First-principles data

When trigonal SnSi₃Ge₄ in P3m1 is calculated with PBEsol, the lattice parameter a is 4.009 Å and the unit-cell parameter c is 13.24 Å. When orthorhombic SnGeSi₄O₁₂ in C222 is calculated with r2SCAN, the calculated band gap Eg is 4.34 eV. We ran r2SCAN on the (001) facet of orthorhombic MoW in Imma (13.3 Å thick layer) and found that its workfunction is 4.74 eV. We ran PBEsol on the (001) surface of NbPdSi in Pnma (14.8 Å film) and found that its N(E) within ~0.2 eV of EF is 0.669 states/eV per atom. We ran PBE on a neutral N vacancy defect (v(N)) (site 3 of 3) in triclinic Zr₃CN₂ in P1̄ (vs. pure elements, 24 atoms/cell) and found that its E_f is 3.19 eV. When the (112̄0) facet of trigonal AlGaNP in P3m1 (7.0 Å thick layer) is calculated with LAK (remark: doubtful: it includes the strain energy of another functional's geometry), the E_surf is 0.48 J m-2. When Ga substituting for Ge (Ga(Ge)) (site 1 of 3) in monoclinic SnGe₃C₄ in Pm (site fraction 1/12) is calculated with PBEsol, the calculated energy of the lowest unoccupied state relative to the highest occupied state is 0.000 eV. When the (11-20) surface of NbTiN2 in P3m1 (8.0 Å film) is calculated with PET-MAD-S 1.6 (machine-learned potential), the E_surf is 1.64 J m-2. When a neutral Li vacancy defect (v(Li)) (site 1 of 2) in rhombohedral TaLi₂SbO₆ in R3 (40 atoms per supercell) is calculated with PW91, the total spin magnetic moment of the cell is 1 μB and the highest spin magnetic moment among all atomic sites is 0.065 μB. When trigonal B₂NP in P3m1 is calculated with LDA (remark: doubtful: it includes the strain energy of another functional's geometry), the formation energy is -0.47 eV per atom. We ran RPBE on vanadium substituting for W in trigonal Mo₃WN₄ in P3̄m1 (site fraction 1/4) and found that its N(E) within ~0.4 eV of EF is 0.433 states/eV per atom. When an isolated sheet of monoclinic ZrHfS₂Se₂ in Cm (number of layers: 1) is calculated with HSE06@PBE, the valence band maximum below the vacuum level is 6.21 eV. When the (010) facet of orthorhombic Lu₂Se₃ in Immm (8.3 Å thick layer) is calculated with PBEsol, the valence band maximum below the vacuum level is 5.39 eV. When the (100) surface of theta-Al2O3 in C2/m (5.8 Å film) is calculated with LDA, the calculated band gap Eg is 4.47 eV. In the lab, bulk Al2O3 (θ, C2/m) shows a band gap of 7.4 eV. When the (11-20) surface of Mg2ZnS3 in P-3m1 (9.1 Å film) is calculated with PBE+D3, the valence band maximum below the vacuum level is 5.03 eV. We ran SevenNet-0 (machine-learned potential) on triclinic SiGe₃N₄O₂ in P1 and found that its bulk modulus B is 84 GPa. We ran PBE on monoclinic ScInO₃ in C2/m and found that its mean atomic volume is 13.2 Å³/atom. When a sheet of V2MoO8 is calculated with HSE06 (remark: doubtful), the valence band maximum below the vacuum level is 9.48 eV. When the (110) facet of cubic Nb₃Ta in Fm3̄m (7.0 Å thick layer) is calculated with PBE, the mean distance to the closest neighbouring atom is 2.808 Å, the distance between the top and bottom atomic planes of the slab is 4.586 Å and the shortest interatomic contact is 2.786 Å. When a neutral F interstitial in Ga3As2Sb in P3m1 (36-atom cell, from the pure elements) is calculated with SevenNet-0+D3(BJ) (machine-learned potential), the E_f is -1.97 eV. When the (101) facet of tetragonal Cr₂BaAs₂ in I4/mmm (11.5 Å thick layer) is calculated with PBEsol (remark: not the ground state), the E_surf is 1.09 J m-2. When a neutral Na-on-Li antisite in Na4Li2MnCl8 in I4/mmm (30-atom cell) is calculated with r2SCANh, the calculated largest gap near EF is 5.123 eV, the calculated energy of the lowest unoccupied state relative to the highest occupied state is 5.123 eV, the total spin magnetic moment of the cell is 10 μB and the highest spin magnetic moment among all atomic sites is 4.509 μB. When a substitutional Zn dopant (Zn(Cu)) (site 1 of 2) in 4H-Cu (25% Zn doping) is calculated with PBE (remark: doubtful), the volumetric strain based on volume per atom is 4.585 %. We ran r2SCAN on monoclinic SnGeS₂Se₂ in Pm and found that its conduction-band effective mass is 0.42 m0. We ran PBE on Ti substituting for Mn (Ti(Mn)) (site 1 of 2) in orthorhombic Sn₂Co₃Mn₃ in Amm2 (16.7% Ti doping) and found that its lattice parameter a is 4.354 Å, its cell length b is 5.672 Å, its unit-cell parameter c is 9.196 Å, its mean dopant-site bond length (CN = 12) is 2.745 Å and its volumetric strain based on volume per atom is 2.559 %. When orthorhombic Al₄NiIr₂Ru in Pmmm is calculated with r2SCAN, the N(E) within ~0.4 eV of EF is 0.231 states/eV per atom, the G_VRH is 129.3 GPa, the Hill-averaged Young's modulus is 325.3 GPa, the ν_VRH is 0.258, the polycrystalline longitudinal sound velocity is 6.164 km s⁻¹ and the S-wave velocity of the polycrystalline material is 3.521 km s⁻¹. When tetragonal ZrTi₂CN₂ in I4mm is calculated with r2SCAN, the N(E) within ~0.4 eV of EF is 0.310 states/eV per atom. We ran rev-vdW-DF2 on trigonal HfTiSe₄ in P3̄m1 and found that its lattice parameter a is 3.634 Å. We ran optB88-vdW on Sb substituting for Te (Sb(Te)) (next to 3 Ta) in hexagonal WTaTe₄ in P6̄m2 (25% Sb doping) (remark: doubtful: the average over energy may be far from the value at the Fermi level itself, and can even change the other way) and found that its N(E) within ~0.4 eV of EF is 0.509 states/eV per atom. We ran PBE on tetragonal Zn₆Co₂FeMnBe₆ in I4̄2m (remark: doubtful: it includes the strain energy of another functional's geometry) and found that its formation energy is 0.03 eV per atom. We ran PBEsol on the (110) surface of NiW in P4/mmm (7.5 Å film) and found that its E_surf is 3.03 J m-2. We ran PBE0@PBE on a (001)-oriented slab of SnO₂ (approximately 8 Å thick) and found that its conduction band minimum below the vacuum level is 5.39 eV.